DFT-PBEsol predicts that Ag2Ga2Se3S in C2 has a highest Γ-point phonon frequency of the simulation cell of 341.6 cm⁻¹ and a formation energy referenced to the I-42d phases of AgGaS2 and AgGaSe2 of 1.718 meV/atom.
PET-OMat-S (machine-learned potential) predicts that Ti2TaVO8 in Pmm2 has a highest Γ-point phonon frequency of the simulation cell of 936.5 cm⁻¹ and a formation energy referenced to the P21/m phases of TiVO4 and TiTaO4 of -78.56 meV/atom.
DFT-r2SCAN gives Al2AsP in P-4m2 a highest Γ-point phonon frequency of the simulation cell of 416.3 cm⁻¹ and a formation energy referenced to the F-43m phases of AlP and AlAs of 6.905 meV/atom.
SevenNet-0+D3(BJ) (machine-learned potential) gives BaSrTe2O6 in Pm a highest Γ-point phonon frequency of the simulation cell of 715.1 cm⁻¹.
MACE-MPA-0 (machine-learned potential) gives Pa4S7O in P-43m a highest Γ-point phonon frequency of the simulation cell of 301.3 cm⁻¹.
DFT-PBEsol predicts that InAlGa2O6 in R3 has a highest Γ-point phonon frequency of the simulation cell of 662.4 cm⁻¹ and a formation energy referenced to the R3 phases of InAl3O6 and InGa3O6 of 1.934 meV/atom.
DFT-PBE gives HfZrTi2O8 in I-4 a highest Γ-point phonon frequency of the simulation cell of 751.0 cm⁻¹.
DFT (LDA) predicts that SnSiO4 in Cmmm has a highest Γ-point phonon frequency of the simulation cell of 842.9 cm⁻¹.